Q: What does r2SCAN+rVV10 shifted to the HSE06 gap give for BiBrSbSe (No. 166)?
A: The long-wavelength refractive index is 3.53, the ion-clamped dielectric constant is 12.4, the refractive index at a wavelength of 589 nm is 3.56, the Δn(λ → ∞) is 0.192, the Δn(589 nm) is 0.652 and the energy at which direct absorption first reaches 1 per micrometre is 0.59 eV.

Q: What does r2SCAN shifted to the HSE06 gap give for AgLa$_{5}$O$_{7}$S$_{5}$Ti$_{2}$ (No. 62)?
A: The long-wavelength refractive index is 2.40, the ion-clamped dielectric constant is 5.76, the refractive index at a wavelength of 589 nm is 2.54, the Δn(λ → ∞) is 0.028, the Δn(589 nm) is 0.063 and the energy at which direct absorption first reaches 1 per micrometre is 2.86 eV.

Q: What does r2SCAN shifted to the HSE06 gap give for CsAlW2O8 (P-3m1)?
A: The long-wavelength refractive index is 1.74, the ion-clamped dielectric constant is 3.02, the refractive index at a wavelength of 589 nm is 1.76, the Δn(λ → ∞) is 0.036, the Δn(589 nm) is 0.038 and the V$_{d}$ is 41.

Task: estimate the r2SCAN+rVV10 shifted to the HSE06 gap result for O$_{8}$S$_{2}$Te (No. 12).
Answer: long-wavelength refractive index 1.96, ion-clamped dielectric constant 3.84, refractive index at a wavelength of 589 nm 2.03, Δn(λ → ∞) 0.367, Δn(589 nm) 0.405 and V$_{d}$ 16

Task: estimate the r2SCAN shifted to the HSE06 gap result for LaLi$_{2}$NpO$_{6}$ (No. 148).
Answer: long-wavelength refractive index 2.06, ion-clamped dielectric constant 4.24, refractive index at a wavelength of 589 nm 2.13, Δn(λ → ∞) 0.002, Δn(589 nm) 0.005 and V$_{d}$ 19

Q: What does r2SCAN shifted to the HSE06 gap give for CdAl2Se2S2 (C2)?
A: The long-wavelength refractive index is 2.26, the ion-clamped dielectric constant is 5.12, the refractive index at a wavelength of 589 nm is 2.36, the Δn(λ → ∞) is 0.044, the Δn(589 nm) is 0.053 and the V$_{d}$ is 17.

Q: What does r2SCAN+rVV10 shifted to the HSE06 gap give for I$_{3}$KLi$_{2}$ (No. 115)?
A: The long-wavelength refractive index is 1.82, the ion-clamped dielectric constant is 3.31, the refractive index at a wavelength of 589 nm is 1.86, the Δn(λ → ∞) is 0.009, the Δn(589 nm) is 0.011 and the V$_{d}$ is 27.

Q: What does r2SCAN+U shifted to the HSE06 gap give for As$_{2}$CrK$_{3}$O$_{8}$ (No. 164)?
A: The long-wavelength refractive index is 1.74, the ion-clamped dielectric constant is 3.04, the refractive index at a wavelength of 589 nm is 1.77, the Δn(λ → ∞) is 0.006, the Δn(589 nm) is 0.006 and the V$_{d}$ is 37.

When Na2Mg(SO4)2·4H2O (P21/c) is measured, the refractive index is 1.486 (bloedite, at 589 nm) and the size of the birefringence is 0.004 (bloedite, single crystal, at 589 nm).
Q: What does r2SCAN shifted to the HSE06 gap give for blödite (Na$_{2}$Mg(SO$_{4}$)$_{2}$·4H$_{2}$O)?
A: The long-wavelength refractive index is 1.51, the ion-clamped dielectric constant is 2.27, the refractive index at a wavelength of 589 nm is 1.51, the Δn(λ → ∞) is 0.009, the Δn(589 nm) is 0.009 and the V$_{d}$ is 88.

Task: estimate the r2SCAN+rVV10 shifted to the HSE06 gap result for Cl$_{6}$InLiSn$_{2}$ (No. 146).
Answer: long-wavelength refractive index 2.08, ion-clamped dielectric constant 4.31, refractive index at a wavelength of 589 nm 2.19, Δn(λ → ∞) 0.011, Δn(589 nm) 0.024 and V$_{d}$ 12

Task: estimate the r2SCAN shifted to the HSE06 gap result for AgMnO$_{8}$Se$_{2}$ (No. 2).
Answer: long-wavelength refractive index 1.91, ion-clamped dielectric constant 3.65, refractive index at a wavelength of 589 nm 1.96, Δn(λ → ∞) 0.091, Δn(589 nm) 0.106 and V$_{d}$ 27

Q: What does r2SCAN+rVV10 shifted to the HSE06 gap give for BaFMnSb (No. 129)?
A: The long-wavelength refractive index is 2.74, the ion-clamped dielectric constant is 7.51, the refractive index at a wavelength of 589 nm is 3.11, the Δn(λ → ∞) is 0.288, the Δn(589 nm) is 0.277 and the energy at which direct absorption first reaches 1 per micrometre is 1.56 eV.